Relaxed structures from a DFT study of the aqueous cleavage of the Sn-O bond of SnF3-OSi(OH)3 (a cluster model of a silicate of Sn) by H3PO4; 3 further explicit waters

They can include metastable forms and fragments. Learned potentials proposed many of the starting structures.

The reactants' complex (3 F, 12 H, 11 O, 1 P, 1 Si and 1 Sn atoms, singlet), relaxed in B3LYP-D4 in a continuum of water:
29
pbc="F F F"
O -2.289 -1.451 -0.732
Si -1.364 -0.181 -1.191
O -1.068 -0.221 -2.812
O -2.182 1.193 -0.79
O 0.053 -0.105 -0.448
Sn 1.209 -1.435 0.502
F 2.22 0.105 1.322
F 0.101 -2.958 -0.174
F 2.448 -2.695 1.386
O 0.873 2.294 1.552
P -0.532 2.246 2.246
O -0.528 3.354 3.368
O -0.866 0.935 2.86
O -1.572 2.782 1.207
O 2.523 -1.444 -1.164
O 1.524 -0.915 -3.44
O 0.02 -1.383 2.279
H -1.806 -2.288 -0.606
H -1.775 -0.455 -3.433
H -2.978 1.464 -1.272
H 0.586 -0.642 -3.3
H -0.297 4.256 3.084
H -0.72 -2.015 2.301
H 1.398 1.443 1.507
H 2.12 -1.227 -2.097
H 3.093 -2.228 -1.256
H 1.96 -0.146 -3.84
H -1.793 2.178 0.432
H -0.356 -0.459 2.511

The products' complex (3 F, 12 H, 11 O, 1 P, 1 Si and 1 Sn atoms, singlet), relaxed in B3LYP-D4 in a continuum of water:
29
pbc="F F F"
O -1.373 2.076 -1.353
Si -2.232 1.027 -2.32
O -3.252 0.141 -1.427
O -1.121 0.217 -3.18
O -3.113 1.829 -3.438
Sn 1.764 -0.11 -0.349
F 3.58 0.335 -0.964
F 2.24 -1.982 0.171
F 1.196 -0.707 -2.167
O -0.266 -2.851 0.609
P -0.982 -1.479 0.962
O -2.383 -1.496 0.473
O -0.115 -0.335 0.388
O -0.987 -1.334 2.532
O 1.14 1.871 -0.797
O 1.459 -0.896 3.527
O 2.316 0.605 1.579
H -1.837 2.529 -0.63
H -2.91 -0.455 -0.705
H -0.294 -0.126 -2.776
H 1.981 -1.71 3.631
H 1.656 2.339 -1.478
H 2.024 0.03 2.364
H 0.715 -2.785 0.527
H -3.996 2.147 -3.199
H 0.154 1.978 -1.028
H 1.466 -0.468 4.4
H -0.089 -1.2 2.949
H 3.26 0.812 1.699

An intermediate (3 F, 12 H, 11 O, 1 P, 1 Si and 1 Sn atoms, singlet), relaxed in B3LYP-D4 in a continuum of water:
29
pbc="F F F"
O 2.105 -1.162 -0.753
Si 1.07 -2.096 0.134
O 0.664 -3.34 -0.84
O 1.771 -2.677 1.489
O -0.202 -1.141 0.477
Sn -0.552 0.162 2.021
F 0.895 -0.681 3.12
F -1.981 -1.007 2.741
F -0.913 1.509 3.428
O -0.415 2.29 -0.857
P 0.918 2.165 -0.177
O 1.483 3.628 0.02
O 2.003 1.444 -1.052
O 0.842 1.461 1.188
O -2.015 -1.184 -1.35
O -1.243 0.648 -2.799
O -2.053 1.09 0.765
H 2.962 -1.524 -1.03
H 0.145 -4.074 -0.477
H 1.669 -2.104 2.277
H -0.505 0.353 -3.356
H 2.367 3.69 0.425
H 2.044 0.443 -0.957
H -1.346 -1.184 -0.577
H -1.694 -0.386 -2.02
H -0.859 1.302 -2.155
H -2.882 -0.939 -0.98
H -2.686 1.664 1.231
H -1.59 1.652 0.064

An intermediate (3 F, 12 H, 11 O, 1 P, 1 Si and 1 Sn atoms, singlet), relaxed in B3LYP-D4 in a continuum of water:
29
pbc="F F F"
O -0.503 -1.633 -1.788
Si -0.51 -2.477 -0.362
O -0.4 -4.088 -0.613
O -2.006 -2.216 0.27
O 0.709 -1.927 0.516
Sn 1.243 -0.304 1.56
F 2.786 -1.259 2.361
F 0.059 -0.657 3.108
F 1.896 1.406 2.376
O -2.13 1.919 -0.635
P -0.616 1.646 -0.54
O 0.031 3.054 -0.519
O -0.08 0.944 -1.831
O -0.305 0.804 0.686
O 2.553 0.233 -0.111
O -3.629 -0.061 -0.277
O 2.516 2.894 0.2
H -1.115 -1.897 -2.494
H 0.464 -4.477 -0.82
H -2.283 -2.703 1.062
H -4.206 0.068 0.493
H 1.02 3.076 -0.282
H -0.23 -0.054 -1.872
H 2.232 -0.078 -0.978
H 2.69 1.217 -0.194
H 2.469 2.728 1.165
H -3.067 -0.844 -0.058
H 3.178 3.589 0.055
H -2.768 1.097 -0.477

An intermediate (3 F, 12 H, 11 O, 1 P, 1 Si and 1 Sn atoms, singlet), relaxed in B3LYP-D4 in a continuum of water:
29
pbc="F F F"
O 1.66 -1.154 -0.897
Si 0.948 -1.945 0.337
O 0.686 -3.466 -0.162
O 1.844 -1.835 1.676
O -0.531 -1.214 0.674
Sn -0.961 0.512 1.929
F 0.141 -0.416 3.302
F -2.63 -0.402 2.433
F -1.358 2.094 3.029
O 0.096 2.213 -1.06
P 1.2 2.092 -0.057
O 1.694 3.54 0.322
O 2.495 1.379 -0.596
O 0.775 1.338 1.22
O -2.219 -0.996 -1.211
O -0.081 -0.103 -2.614
O -2.008 1.317 0.228
H 1.074 -0.883 -1.662
H 0.294 -4.116 0.443
H 1.459 -1.375 2.451
H -0.035 0.803 -2.229
H 2.423 3.591 0.966
H 2.366 0.396 -0.712
H -2.828 -1.68 -1.53
H -1.601 -0.767 -1.949
H 0.089 -0.008 -3.564
H -1.248 -1.291 -0.065
H -1.335 1.77 -0.374
H -2.412 0.605 -0.33
